Formula & System & Method & Remark & Result \\
\hline
amorphous SiO2 slab terminated with OH at an areal density of 4.1 nm⁻² & etch step (*O)SiF3 + COF2(g) → *OCOF + SiF4(g) (COF2 breaking the last Si-O back bond; once the site has reacted with 2 HF), Si center with bond distances of 1.56, 1.57 and 1.57 Å to F and 1.60 Å to O before reaction, 1.60 Å bond cleaved, 1.45 nm² simulation cell & rev-vdW-DF2//r2SCAN+rVV10 & not checked against measurements; one patch of a glass that a learned potential made; one site of one small amorphous model; the surface is metastable, as it has a lower form & pre-reaction adsorption energy (negative = favorable) -0.40 eV; energy of the separated products relative to the separated reactants -0.21 eV; net energy change from separated reactants to separated products at the best site located -0.50 eV; ΔE (separated reactants → adsorbed products) -0.45 eV \\
Si(100)(2×1) with two F atoms per dimer (one on each Si) & etch step (*Si)2(*SiF)SiF + HCl(g) → (*Si)2SiClF + *SiHF (HCl breaking the Si-Si dimer bond), simulation cell of 1.18 nm² & HSE06-D3(BJ)//r2SCAN+rVV10 with a ωB97M-V cluster correction & not checked against measurements & pre-reaction adsorption energy (negative = favorable) -0.19 eV; reaction energy from separated reactants to product -1.21 eV \\